compound; space group; method; result
WRe3N; P63mc; r²SCAN; "shear modulus μ 174 GPa; Young's modulus E 454 GPa"
BeCo4Pd6Pt4; #139; r²SCAN; ΔEf -0.14 eV/atom